Formula & Space group & System & Theory & Remark & Isotropic part of the ¹¹⁵In hyperfine interaction [MHz] & ¹¹⁵In anisotropic HF coupling A_aniso (A∥ = A_iso + 2A_aniso) [MHz] \\
\hline
bixbyite In2O3 & - & Mg on the In site (Mg_In), charge +1, spin 1, on the In site with 6 O at a mean 2.19 Å, about C1 symmetry, nucleus: In with 5 O at 2.09 to 2.20 Å, 3.7 Å from the atom with the most spin & r2SCAN on HSE06 geometries & a lower, rearranged state exists; the isotropic part lacks core polarization & -79.8 & 0.52 \\
InGaZnO4 & No. 10 & O self-interstitial (O_i), Ga and Zn ordered in rows, charge +1, spin 1/2, about Cs symmetry, nucleus: In with 6 O at 2.14 to 2.26 Å, 5.71 Å from the atom with the most spin, mean of 2 alike & r2SCAN on HSE06 geometries & the state is in doubt; the isotropic part lacks core polarization & -16.0 & 0.75 \\